Computed values

1. reaction Ru(CH2CHCHCH2)(PhEt)* → Ru(CH2CHCHCH2)* + PhEt* on Ru(0001), PhEt: ethylbenzene: harmonic transition-state theory on rev-vdW-DF2 (remark: this method missed its lab check on barriers) log10 of the forward rate coefficient in s⁻¹ at 200 °C 11.8, log10 of the forward rate coefficient in s⁻¹ at 300 °C 12.1, log10 of the forward rate coefficient in s⁻¹ at 400 °C 12.2, log10 of the backward rate constant in site⁻¹ s⁻¹ at 300 °C and unit coverages 2.5, log10 of the reactive sticking probability at 300 °C 0.0
2. reaction of adsorbed MoO₂Cl₂ with adsorbed H to give adsorbed MoO₂Cl and adsorbed HCl on Mo(321) pre-covered with 10.8 H atoms per nm², 1.11 nm² cell: harmonic transition-state theory on rev-vdW-DF2 (remark: this method missed its lab check on clean surfaces' barriers; a pose with a barely broken bond is lower; an adsorbed state may be short-lived; it may split as it lands; the layer rearranges into a higher form than its reference, and a lower one may exist; only an estimate, as no saddle converged; may be too fast, as any rise to the separated fragments isn't counted) log10 of the site-normalized forward rate constant in s⁻¹ at unit coverages, 200 °C -7.4, log10 of the site-normalized forward rate constant in s⁻¹ at unit coverages, 300 °C -3.6, log10 of the site-normalized forward rate constant in s⁻¹ at unit coverages, 400 °C -0.9